Simulation summary

HfTaC2 (space group R-3m, rhombohedral), compare: mixture
functional: LDA
volume in LDA: 11.29 Å³ per atom
formation energy in LDA: -0.898 eV per atom

Y2Te3 (diyttrium tritelluride) (space group Fddd, orthorhombic)
functional: r2SCAN
bulk modulus: 33 GPa

Ag3Au5 (space group Cmmm, orthorhombic)
functional: r2SCAN
density: 15.61 g/cm³
energy above competing phases: 1 meV/atom
cohesive energy: 3.28 eV/atom
states at Fermi level: 0.25 per eV per atom

Zr2TcIn (space group Fm-3m, cubic), temperature: melting, phases: both
functional: ab initio molecular dynamics (r2SCAN, at a learned potential's melting point)
volume of the crystal at the calculated melting point, by ab initio dynamics: 20.52 Å³ per atom

rock-salt lanthanum monoantimonide (space group Fm-3m, cubic)
functional: r2SCAN+rVV10
calculated band gap: 0.00 eV
measured: band gap = 0 eV (NaCl type, a metal, no gap)

MnFe2Co3 (space group P4/mmm, tetragonal), (110) face
functional: r2SCAN
surface energy: 2.71 J/m²

Cu3Cr4Te8 (space group Imm2, orthorhombic)
functional: r2SCAN
largest atomic moment: 3.15 μB
magnetisation: 0.36 T
size of the spin polarisation at Fermi level: 37 %
lead of parallel spins over the best other order: 19 meV per magnetic atom

Ca3La(CN2)2F5 (space group Cm, monoclinic)
functional: DD-RSH-CAM with spin-orbit coupling
calculated band gap: 7.14 eV

MnRh2O4 (space group Fd-3m)
functional: the RPA on formation and cohesion (on r2SCAN's orbitals)
cohesive energy by the RPA: 4.59 eV per atom

AlSbO3 (space group R-3, rhombohedral), (0001) face
functional: r2SCAN
ionization potential: 5.42 eV

NaSbTe2 (space group R-3m)
functional: r2SCAN
formation energy: -0.54 eV per atom

Fe2CoB2 (space group P4/mbm, tetragonal)
functional: r2SCAN
density: 7.38 g/cm³
energy above competing phases: 25 meV/atom
cohesive energy: 5.51 eV/atom
states at Fermi level: 0.51 per eV per atom

Ba8As5H (space group C2, monoclinic)
functional: HSE06
calculated band gap: 1.83 eV

Ce2Rh4Pt2B (space group P4/mmm)
functional: r2SCAN
density: 12.65 g/cm³
energy above competing phases: 25 meV/atom
cohesive energy: 6.13 eV/atom
states at Fermi level: 0.51 per eV per atom

Li5InCl8 (space group Cmmm)
functional: r2SCAN
bulk modulus: 25 GPa

Na2NiH5 (space group P4/nmm)
functional: r2SCAN
bulk modulus: 24 GPa

Th2NiZnGe2 (space group Pmm2, orthorhombic)
functional: r2SCAN
remark: the magnetic order is undecided
largest atomic moment: 0.07 μB
magnetisation: 0.04 T
size of the spin polarisation at Fermi level: 6 %
lead of parallel spins over the best other order: 3 meV per magnetic atom

CuZn2GaTe4 (space group I-42m, tetragonal)
functional: DD-r2SCANH with spin-orbit coupling
calculated band gap: 1.51 eV

Sc2TeSe2 (space group Immm, orthorhombic)
functional: r2SCAN+rVV10
density: 4.70 g/cm³
energy above competing phases: 33 meV/atom
cohesive energy: 5.03 eV/atom

C5H8S2 (space group P21/c, monoclinic)
functional: r2SCAN+D4
lattice energy: 79.7 kJ/mol

Lu2Se2S (space group Immm, orthorhombic)
functional: G0W0 with spin-orbit coupling
calculated band gap: 2.15 eV

C2S7Cl6 (space group P-1)
functional: HSE06
calculated least direct gap: 3.99 eV

Cu2NiTeO6 (space group I212121, orthorhombic)
functional: r2SCAN+U
formation energy: -1.05 eV per atom

TiAuAl (space group P63/mmc)
functional: r2SCAN
density: 9.19 g/cm³
energy above competing phases: -33 meV/atom
cohesive energy: 4.46 eV/atom
states at Fermi level: 0.57 per eV per atom

MnAsO4 (manganese(III) arsenate) (space group P21/c, monoclinic)
functional: derived from the RPA on the spins' coupling (on r2SCAN+U's orbitals)
remark: too small to rank the orders
absolute difference in energy between parallel spins and the best other order by the RPA: 2 meV per magnetic atom

BiInO3 (bismuth indate) (space group Pna21, orthorhombic), gap: HSE06, wavelength: 589, thickness: 500
functional: r2SCAN with spin-orbit coupling, by independent particles and with the shift to HSE06's gap
spread of the onset of absorption between polarisations with spin-orbit coupling: 0.00 eV
absorption coefficient at 589 nm with spin-orbit coupling: 0 per μm
limiting solar efficiency of a film 500 nm thick with spin-orbit coupling: 0.1 %
electronic permittivity by independent particles with spin-orbit coupling: 5.35
Abbe number with spin-orbit coupling: 16.2

ThNi5P2 (space group Immm, orthorhombic), (103) face, no spin
functional: r2SCAN
surface energy: 1.47 J/m²

Ta2V2C3 (space group C2/m)
functional: r2SCAN
calculated band gap: 0.00 eV

In2GeTe (space group I-42d, tetragonal)
functional: HSE06
volume: 32.8 Å³ per atom

KAg2Te2 (space group I4/mmm, tetragonal)
functional: r2SCAN+rVV10
volume: 28.7 Å³ per atom

Zr5Sn3Si (space group P63/mcm, hexagonal), (11-20) face
functional: r2SCAN
work function: 4.04 eV

weberite-type calcium pyroantimonate
functional: G0W0 from r2SCAN (with r2SCAN's spin-orbit coupling added)
calculated least direct gap by G0W0 with spin-orbit coupling: 4.82 eV
calculated excess of the least direct gap over the band gap by G0W0 with spin-orbit coupling: 0.28 eV